Simulation summary

Task: estimate the LAK on r2SCAN geometries result for a Ga atom (bonded to 4 O at 1.79 to 1.89 Å) in a-In-Ga-O (cation ratio In:Ga = 1:2) (quenched, defect-free, sample ID 8) (remark: such values missed their lab check; a learned potential made the glass).
Answer: ⁷¹Ga C_Q -14.1 MHz

Task: estimate the r2SCAN result for a Ga atom (neighbours O at 1.80, 1.84, 1.85 and 1.91 Å; nearest metal In at 3.11 Å; 3.76 Å from the defect) at interstitial H (charge +1; as a hydroxyl; nearest metals Ga at 2.4 Å, Ga at 2.6 Å, In at 2.8 Å, In at 3.1 Å and Zn at 3.3 Å) in low-density a-InGaZnO₄ (ρ = 5.24 g/cm³) (remark: such values missed their lab check; a learned potential made the glass; includes a lasting rearrangement of the glass).
Answer: ⁷¹Ga C_Q -14.6 MHz and asymmetry parameter η of the electric field gradient tensor 0.78

Task: estimate the LAK on r2SCAN geometries result for a Ga atom (bonded to 4 O; 2.73 Å from the defect) at interstitial H (charge -1; as H on metal; nearest metals In at 1.9 Å, In at 2.0 Å, Ga at 2.7 Å, In at 3.1 Å and Zn at 3.2 Å) in a-InGaZnO (In:Ga:Zn = 2:3:1) (remark: such values missed their lab check; a learned potential made the glass; usually not the lowest form at this charge; includes a lasting rearrangement of the glass).
Answer: ⁷¹Ga C_Q 15.4 MHz

Q: What does r2SCAN with semicore states give for a Ga atom (bonded to 5 O at 1.84 to 2.00 Å) in a-InGaZnO (In:Ga:Zn = 1:2:1) (quenched, defect-free, sample ID 8) (remark: such values missed their lab check; a learned potential made the glass)?
A: The ⁷¹Ga C_Q is -9.2 MHz.

Task: estimate the HSE06 on r2SCAN geometries result for a Ga atom (bonded to 5 O; to 4 O without the defect; 2.60 Å from the defect) at interstitial H (charge +1; as a hydroxyl; nearest metals Ga at 2.3 Å, Ga at 2.6 Å, Ga at 2.7 Å, Ga at 3.1 Å and Ga at 3.3 Å) in a-Ga-Zn-O (cation ratio Ga:Zn = 2:1) (remark: such values missed their lab check; a learned potential made the glass; includes a lasting rearrangement of the glass).
Answer: ⁷¹Ga C_Q -24.6 MHz

Q: What does HSE06 on r2SCAN geometries give for a Ga atom (bonded to 5 O; 3.22 Å from the defect) at interstitial H (charge -1; as H on metal; nearest metals Ga at 1.8 Å, In at 1.9 Å, Ga at 2.2 Å, Ga at 3.2 Å and Ga at 3.3 Å) in a-InGaZnO (In:Ga:Zn = 1:4:1) (remark: such values missed their lab check; a learned potential made the glass; usually not the lowest form at this charge; includes a lasting rearrangement of the glass)?
A: The ⁷¹Ga C_Q is -15.3 MHz.

Task: estimate the HSE06 on r2SCAN geometries result for a Ga atom (neighbours O at 1.85, 1.86 and 1.88 Å; H at 1.55 Å; nearest metal Zn at 2.98 Å; 1.55 Å from the defect) at interstitial H (charge -1; as H on metal; nearest metals Ga at 1.5 Å, Zn at 2.0 Å, Ga at 3.0 Å, Ga at 3.3 Å and Ga at 3.3 Å) in a-Ga-Zn-O (cation ratio Ga:Zn = 5:1) (remark: such values missed their lab check; a learned potential made the glass; usually not the lowest form at this charge; includes a lasting rearrangement of the glass).
Answer: ⁷¹Ga C_Q -24.9 MHz and asymmetry parameter η of the electric field gradient tensor 0.26

Task: estimate the r2SCAN with semicore states result for a Ga atom (bonded to 4 O at 1.82 to 1.89 Å) (the highest in coupling of 4 such) in Ga₂O₃ with an amorphous structure (quenched, defect-free, sample ID 8) (remark: such values missed their lab check; a learned potential made the glass).
Answer: ⁷¹Ga C_Q 20.4 MHz

Q: What does LAK on r2SCAN geometries give for a Ga atom (bonded to 4 O at 1.81 to 1.84 Å) in a-In-Ga-O (cation ratio In:Ga = 1:5) (quenched, defect-free, sample ID 6) (remark: such values missed their lab check; a learned potential made the glass)?
A: The ⁷¹Ga C_Q is -6.8 MHz.

Task: estimate the r2SCAN with semicore states result for a Ga atom (bonded to 4 O at 1.81 to 1.92 Å) (the highest in coupling of 6 such) in a-Ga-Zn-O (cation ratio Ga:Zn = 1:1) (quenched, defect-free, sample ID 3) (remark: such values missed their lab check; a learned potential made the glass).
Answer: ⁷¹Ga C_Q 23.9 MHz

Q: What does LAK on r2SCAN geometries give for a Ga atom (bonded to 4 O; 2.61 Å from the defect) at an O vacancy (charge +2; the missing O was bonded to 2 In and 1 Ga; nearest metals In at 2.3 Å, Ga at 2.6 Å, In at 2.8 Å, Zn at 3.0 Å and In at 3.8 Å) in a-InGaZnO (In:Ga:Zn = 4:1:1) (remark: such values missed their lab check; a learned potential made the glass)?
A: The ⁷¹Ga C_Q is 27.1 MHz.

Q: What does LAK on r2SCAN geometries give for a Ga atom (bonded to 4 O; 2.70 Å from the defect) at interstitial H (charge +1; as a hydroxyl; nearest metals Ga at 2.4 Å, Zn at 2.5 Å, Ga at 2.7 Å, Zn at 2.8 Å and In at 2.9 Å) in amorphous In-Ga-Zn oxide (In:Ga:Zn = 1:1:2) (remark: such values missed their lab check; a learned potential made the glass)?
A: The ⁷¹Ga C_Q is 14.3 MHz.